Relaxed structures from a DFT study of an O vacancy near the interface of SiO2 on Si3N4 (model 2)

They can include metastable forms and reference structures, such as a clean host or a free molecule. Learned potentials proposed many of the starting structures, and made any amorphous part.

A periodic cell (H34N162O143Si188, charge -2), relaxed in HSE06:
527
Lattice="11.3 11.3 0 -11.3 11.3 0 -0.2279 0.9257 25.4412" pbc="T T T"
O -1.453 2.133 0.102
O 3.101 3.387 0.134
O -0.81 9.267 0.117
Si -9.79 11.962 0.147
Si 1.514 11.961 0.149
O -1.444 13.435 0.099
O 3.107 14.684 0.14
O -0.814 20.566 0.114
H -4.996 16.318 0.38
H 6.297 16.301 0.391
H -8.877 9.176 0.676
H 2.431 9.179 0.69
N -4.073 5.154 0.759
O -0.638 6.537 0.829
N -4.07 16.47 0.758
O -0.629 17.84 0.825
N 2.078 5.812 0.865
H -3.688 8.97 0.914
H 7.613 8.987 0.928
Si -2.591 12.588 0.903
Si 8.704 12.583 0.908
N 2.086 17.108 0.867
O -8.395 12.233 0.97
O 2.911 12.229 0.972
H 2.604 6.627 1.158
N -4.335 8.261 1.213
N 6.966 8.277 1.226
N -10.978 11.457 1.244
N 0.327 11.457 1.248
H 2.613 17.921 1.164
Si 0.231 9.708 1.295
Si 0.227 21.007 1.292
N -3.96 13.644 1.352
N 7.334 13.635 1.361
N 1.833 9.103 1.502
Si -8.211 13.77 1.478
Si 3.092 13.765 1.483
N 1.828 20.399 1.492
N -1.722 4.217 1.562
N -1.719 15.523 1.555
Si -3.998 6.603 1.661
Si -3.996 17.915 1.665
Si -3.423 3.94 1.804
Si -3.42 15.249 1.796
H -5.64 11.737 1.906
H 5.657 11.73 1.922
N 1.567 2.995 2.216
Si 1.717 4.806 2.213
Si -1.12 5.731 2.176
N 1.57 14.286 2.222
Si 1.719 16.098 2.212
Si -1.118 17.034 2.17
Si -5.293 13.082 2.4
Si 6.006 13.075 2.413
N -5.461 6.643 2.51
N 5.845 6.654 2.52
Si -5.436 8.331 2.535
Si 5.866 8.341 2.549
N -2.087 12.138 2.505
N 9.209 12.136 2.51
N -6.813 14.028 2.481
N 4.485 14.021 2.494
N -2.578 6.494 2.748
N -2.572 17.801 2.746
N -0.501 9.77 2.827
Si -0.501 11.49 2.777
Si 10.798 11.491 2.775
N -0.502 21.071 2.824
N -6.99 8.896 2.921
N 4.312 8.906 2.934
N 0.359 5.542 3.043
Si -8.626 9.303 3.003
Si 2.675 9.309 3.016
N 0.359 16.835 3.037
H 5.356 6.018 3.117
H 5.352 17.311 3.112
H -1.155 9.126 3.238
H -1.151 20.426 3.242
H -8.675 11.665 3.277
H 2.654 11.672 3.294
N -3.816 4.247 3.495
N -3.809 15.555 3.487
N 2.751 4.879 3.575
N 2.749 16.17 3.579
N -8.491 10.842 3.818
N 2.814 10.847 3.839
Si 1.1 2.451 3.892
Si 1.099 13.742 3.9
Si -7.511 14.817 3.932
Si 3.786 14.811 3.943
Si -2.845 12.527 4.007
Si 8.456 12.529 4.015
N -4.509 13.038 3.967
N 6.788 13.034 3.981
N 0.269 0.944 4.109
N -4.836 8.912 4.089
N 6.463 8.928 4.104
N 0.271 12.234 4.118
Si -3.134 5.66 4.174
N 1.952 8.276 4.186
Si -3.132 16.968 4.174
N 1.953 19.567 4.172
H 1.003 19.89 4.34
H 1.002 8.6 4.354
Si 1.212 5.073 4.495
Si 1.203 16.366 4.49
Si -6.495 8.783 4.602
Si 4.805 8.795 4.617
N -8.643 13.705 4.588
N 2.656 13.699 4.604
Si -4.587 14.634 4.723
Si 6.709 14.63 4.736
N 0.338 3.633 4.903
N 0.334 14.927 4.904
N -2.124 2.443 5.058
N -2.121 13.734 5.052
N -6.247 15.062 5.054
N 5.047 15.053 5.073
N -1.733 5.457 5.199
N -4.282 6.412 5.214
N -7.052 7.194 5.18
N 4.249 7.207 5.189
N -2.455 11.257 5.181
N 8.845 11.266 5.192
N -1.728 16.759 5.198
N -4.282 17.725 5.213
Si -3.986 8.116 5.325
Si 7.311 8.127 5.337
Si -7.962 11.134 5.448
Si 2.588 7.415 5.504
N -2.305 8.234 5.529
Si 3.336 11.134 5.473
Si 2.587 18.708 5.492
N -2.307 19.542 5.529
Si -1.231 3.837 5.626
Si -1.238 15.132 5.626
N 1.76 5.91 5.811
N -7.061 9.77 5.847
Si -10.887 11.575 5.78
Si 0.409 11.565 5.791
N 1.748 17.208 5.802
N 4.243 9.777 5.871
N -0.103 9.896 5.933
N -0.103 21.207 5.912
Si -1.847 9.841 5.967
Si 9.456 9.847 5.966
Si -5.765 6.694 6.14
Si 5.535 6.7 6.145
N -7.025 12.403 6.176
N 4.266 12.404 6.219
Si -8.456 13.327 6.241
N -9.33 11.802 6.333
Si -2.095 12.556 6.296
Si 9.209 12.566 6.304
Si 2.833 13.324 6.256
N -3.939 15.103 6.261
N 7.353 15.098 6.278
Si -1.734 6.776 6.388
N 1.963 11.799 6.351
Si -1.739 18.083 6.384
N -5.059 8.217 6.685
N 6.239 8.225 6.703
Si -6.439 15.151 6.814
Si 4.856 15.152 6.834
N -0.531 1.17 6.922
N -0.54 12.458 6.927
N 2.064 19.323 7.042
N 2.065 8.028 7.057
Si 0.515 8.789 7.145
N -8.107 14.771 7.148
Si 0.527 20.113 7.13
N -0.278 7.195 7.156
Si -5.977 9.568 7.213
Si 5.32 9.574 7.242
N 3.18 14.764 7.172
N -0.287 18.524 7.15
Si 1.284 6.449 7.346
N -5.835 16.752 7.29
N 5.465 16.755 7.3
Si 1.258 17.759 7.324
N -1.142 3.814 7.419
Si -4.088 5.173 7.373
N -5.154 11.047 7.445
N -1.147 15.1 7.42
Si -4.092 16.471 7.365
N -2.496 10.048 7.535
N 8.801 10.045 7.535
N 6.133 11.06 7.492
N -3.102 12.742 7.639
N 8.197 12.741 7.647
N -2.722 17.47 7.648
N -2.717 6.171 7.659
Si -6.269 12.346 7.696
Si 5.025 12.361 7.736
Si -4.004 14.15 7.733
N -5.669 13.933 7.794
N 5.628 13.946 7.833
Si 7.3 14.152 7.75
Si -0.456 2.389 8.141
Si -3.616 11.166 8.124
Si 7.69 11.166 8.137
Si -0.494 13.666 8.157
H -2.145 20.711 8.241
H -2.072 9.473 8.251
N 1.131 2.676 8.617
Si 2.393 3.791 8.629
Si -2.015 4.839 8.596
N 0.103 9.484 8.617
H -0.028 10.484 8.621
Si 2.337 15.085 8.621
Si -2.032 16.133 8.584
N 0.157 20.85 8.587
H -0.03 21.841 8.565
N 1.872 5.488 8.675
N -6.656 9.327 8.717
N 1.1 13.94 8.652
N -3.602 15.442 8.743
N 1.809 16.771 8.655
N -3.59 4.146 8.76
N 4.635 9.357 8.751
H -7.107 8.43 8.929
H 4.207 8.448 9.001
N -7.032 12.053 9.225
N 4.254 12.094 9.29
H -3.622 11.038 9.549
H 7.695 11.019 9.559
N -0.927 1.953 9.817
N -0.974 13.221 9.844
Si -6.782 10.497 9.937
N -1.181 5.243 10.034
Si 4.505 10.518 9.972
N -1.201 16.534 10.009
N 3.706 18.538 10.041
Si 2.273 6.385 10.096
N 3.749 7.285 10.096
N -8.056 14.683 10.116
N 3.187 14.719 10.141
Si 2.206 17.691 10.052
Si 0.052 20.141 10.132
Si 0.745 2.185 10.241
Si 0.055 8.794 10.179
Si 0.686 13.458 10.272
H 4.572 18.091 10.306
H 4.601 6.834 10.409
N 1.395 7.811 10.433
N 1.377 19.13 10.372
H -4.18 8.389 10.521
H 7.123 8.493 10.537
Si -7.72 13.01 10.495
Si 3.55 13.064 10.523
N -1.502 19.428 10.496
N -1.508 8.098 10.614
N -9.367 12.407 10.705
N 1.933 12.443 10.8
N -8.206 10.05 10.899
N 3.094 10.063 10.949
Si -1.628 17.84 11.027
Si -1.637 6.497 11.095
N 0.242 10.175 11.141
N -5.512 10.615 11.118
N 5.777 10.73 11.146
Si 2.905 19.689 11.079
Si 2.915 8.384 11.164
N 7.868 12.884 11.244
N 0.255 21.463 11.158
N 0.774 3.527 11.271
Si -3.008 8.671 11.344
N -3.493 12.876 11.27
N 0.673 14.811 11.288
Si -2.96 19.986 11.324
N -2.682 10.344 11.384
N 8.657 10.375 11.386
Si -1.848 13.323 11.412
Si 9.527 13.308 11.366
H 7.261 13.676 11.415
Si -0.537 4.504 11.536
Si -9.557 10.962 11.534
H -4.11 13.645 11.521
Si 2.258 15.27 11.525
Si -0.646 15.807 11.539
O -3.201 17.697 11.533
Si 2.395 3.933 11.566
N 2.357 5.59 11.595
O -3.226 6.299 11.594
Si 1.724 10.95 11.554
N 2.239 16.916 11.579
Si -4.029 11.327 11.724
Si 7.321 11.351 11.731
Si -1.151 10.654 11.982
N -6.913 12.759 11.995
Si -1.116 21.97 12.008
N 4.412 12.914 12.099
N -1.758 3.519 12.187
N -1.858 14.838 12.217
N -0.556 17.363 12.313
N -0.56 6.028 12.387
N -0.848 12.3 12.398
N 10.505 12.322 12.379
O 4.63 16.651 12.379
Si -6.227 11.299 12.537
Si 5.124 11.379 12.586
N 3.206 7.87 12.75
N 3.247 19.161 12.666
O 4.642 5.361 12.814
Si 3.263 17.487 12.818
Si 3.278 6.168 12.938
O -8.509 14.573 12.945
O 7.04 15.242 12.908
O 2.672 14.688 12.962
N -2.969 19.605 13.014
N -3.14 8.264 13.059
Si -3.508 6.595 13.227
O -4.345 15.397 13.245
Si -3.495 17.956 13.197
H -7.709 8.529 13.34
N -9.702 11.235 13.267
N 1.558 11.215 13.294
N -4.683 11.338 13.348
H 3.668 8.495 13.391
N 6.656 11.397 13.375
Si 5.731 16.06 13.394
Si -2.729 3.915 13.517
O -7.223 10.434 13.465
O 4.087 10.537 13.473
Si 3.923 13.845 13.489
Si -7.052 13.907 13.504
N -1.01 10.156 13.622
Si -2.799 15.289 13.616
N -0.974 21.534 13.662
Si -0.06 11.578 13.799
Si 0.01 22.93 13.791
O -4.951 6.199 13.893
O -4.906 17.877 13.86
Si -0.881 17.638 14.03
N -2.47 5.515 14.109
Si -0.932 6.283 14.098
N -2.404 16.896 14.098
Si -2.141 9.07 14.235
O 4.955 14.885 14.217
Si -5.632 16.229 14.156
Si -2.057 20.386 14.233
Si -8.339 11.321 14.275
Si 2.907 11.286 14.301
O 2.91 17.066 14.345
O 2.608 5.82 14.369
O -7.745 12.768 14.575
O 3.452 12.793 14.611
O -1.249 7.776 14.717
O 8.739 14.125 14.714
O -1.115 19.123 14.709
O -2.44 14.192 14.796
O 0.339 17.024 14.912
Si -4.38 11.017 15.001
Si 6.948 10.981 15.024
O 0.149 5.679 15.121
O -3.137 9.934 15.216
O 8.194 9.922 15.216
O 0.108 0.948 15.26
O 0.056 12.173 15.268
Si 1.82 16.876 15.523
Si 1.691 5.562 15.624
O -5.671 10.336 15.724
O 5.627 10.309 15.712
O -8.409 10.547 15.707
O 2.898 10.547 15.729
O -4.115 12.411 15.818
O 7.153 12.382 15.867
Si 8.278 13.509 16.145
O 1.776 4.069 16.238
Si -3.006 13.536 16.161
O 1.877 15.384 16.164
Si 4.261 10.135 16.539
Si -7.052 10.169 16.524
O 2.193 17.967 16.663
Si -0.323 0.87 16.818
O 2.111 6.651 16.759
Si -0.345 12.172 16.837
O -7.251 8.618 16.931
O 4.019 8.599 16.939
O -1.878 12.64 16.949
O 9.435 12.648 16.897
O -3.476 14.776 17.124
O 7.823 14.801 17.057
O 3.045 13.357 17.348
Si 1.757 3.024 17.448
O -2.306 5.965 17.427
O -8.273 13.349 17.363
Si 1.781 14.35 17.395
O -2.304 17.253 17.421
O 0.03 21.992 17.441
O 0.469 2.058 17.545
O 0.044 10.714 17.487
O 0.486 13.398 17.461
O -0.648 19.373 17.54
O -0.637 8.083 17.558
Si 2.937 7.668 17.696
Si 2.959 18.982 17.659
Si -3.41 4.867 17.943
O -6.98 11.078 17.861
O 4.331 11.077 17.854
Si -3.424 16.171 17.947
O -4.902 5.538 18.068
O -4.896 16.86 18.112
Si 0.232 20.565 18.219
Si -1.209 6.768 18.325
O 1.785 8.697 18.343
Si 0.238 9.277 18.251
Si -1.221 18.064 18.316
O 1.783 19.975 18.302
Si -7.541 12.446 18.463
Si 3.761 12.443 18.456
O 3.941 18.075 18.641
O 3.928 6.787 18.682
O 1.763 3.839 18.842
O 0.06 5.86 18.791
O 1.767 15.174 18.78
O 0.068 17.178 18.784
O 4.961 13.348 19.052
O -6.345 13.355 19.062
Si -6.06 17.247 19.182
Si 5.244 17.237 19.164
O -2.832 4.541 19.418
O -2.825 15.868 19.43
Si 0.816 4.774 19.735
O -1.917 7.307 19.691
O -0.457 9.482 19.732
O -8.571 12.103 19.691
O 2.725 12.108 19.678
Si 0.816 16.076 19.71
O -1.921 18.613 19.683
O -0.449 20.777 19.708
O -6.625 15.872 19.844
O 4.679 15.86 19.814
O -2.539 13.416 20.121
O 8.763 13.409 20.127
Si -6.361 14.367 20.318
Si 4.94 14.36 20.31
O -0.386 15.158 20.339
Si -1.997 3.638 20.45
O -0.396 3.87 20.371
O -5.302 6.721 20.381
Si -1.994 14.945 20.438
O -5.318 18.046 20.401
Si -1.436 8.528 20.631
Si -1.433 19.834 20.616
O 1.86 5.446 20.781
O -4.87 11.759 20.801
O 6.429 11.759 20.798
O 1.867 16.722 20.769
Si -3.833 12.994 21.001
Si 7.466 12.991 21.006
O -4.889 14.248 21.008
O 6.41 14.248 21.002
Si 2.939 12.44 21.249
O -2.776 9.192 21.266
Si -8.358 12.443 21.258
O -7.569 13.883 21.323
O 3.728 13.881 21.309
O -2.773 20.497 21.259
O -0.527 19.281 21.843
O -0.526 7.971 21.852
O -7.327 11.348 21.89
O 3.973 11.345 21.875
O -2.441 4.009 21.951
Si -5.404 6.505 21.99
O 1.524 12.397 22.047
O -2.414 15.308 21.951
Si -5.402 17.809 22.003
Si 2.651 6.04 22.084
Si -5.739 11.331 22.138
Si 5.559 11.324 22.132
O -9.776 12.399 22.052
Si 2.646 17.332 22.07
O 4.274 6.258 22.237
O 2.098 7.554 22.189
O 4.27 17.559 22.205
O 2.089 18.845 22.168
O -5.2 9.866 22.424
O 6.101 9.86 22.411
O -3.147 12.623 22.432
O 8.149 12.625 22.438
Si -3.783 9.112 22.549
Si 7.521 9.11 22.544
O 1.11 9.923 22.582
O -4.676 16.509 22.604
O 6.608 16.507 22.611
O 1.114 21.222 22.583
O -4.435 7.626 22.705
Si 0.804 8.353 22.681
O -4.426 18.926 22.721
Si 0.804 19.652 22.673
Si -10.511 11.401 23.119
Si 0.789 11.401 23.119
Si -3.407 4.431 23.177
Si -3.39 15.734 23.168
O 2.131 5.058 23.26
O 2.142 16.357 23.259
O -0.821 11.544 23.374
O 10.478 11.545 23.373
O -5.43 12.248 23.463
O 5.864 12.239 23.46
O -2.915 9.817 23.758
O 8.383 9.822 23.752
Si -3.967 12.88 23.805
Si 7.324 12.875 23.811
O -4.06 14.474 23.951
O 7.223 14.47 23.956
O -2.425 5.18 24.218
O 0.563 7.976 24.218
O -2.414 16.486 24.214
O 0.573 19.268 24.21
Si -1.949 10.962 24.443
Si 9.35 10.962 24.441
O 1.033 2.838 24.566
Si 1.554 4.383 24.598
O -9.803 11.624 24.571
O 1.5 11.624 24.57
O 1.042 14.137 24.567
Si 1.563 15.683 24.599
N 0.137 5.259 25.081
N -3.055 12.204 25.12
N 8.24 12.202 25.123
N 0.146 16.558 25.083
Si -1.451 4.662 25.431
Si 0.412 6.939 25.415
Si -1.444 15.964 25.427
Si 0.421 18.239 25.414
